First-principles data

Formula & Functional & Remark & Valence band maximum relative to the vacuum level [eV] & Conduction band minimum relative to the vacuum level [eV] \\
\hline
monolayer 1T-ZrS2 & HSE06+D3(BJ)//r2SCAN+rVV10 & a thin slab's edges, which may be those of its other face & -7.11 & -5.08 \\